Simulation summary

| compound | space group | theory | result | expt. |
|---|---|---|---|---|
| ordered Hg0.75Zn0.25Te | R3m | HSE06 | computed widest band gap in the vicinity of the Fermi level 0.296 eV; computed electronic gap between occupied and empty levels 0.296 eV | - |
| alpha-Co | P63/mmc | r2SCAN | magnetization M 1.76 μB/atom | saturation moment per atom = 1.72 μB (extrapolated to 0 K) |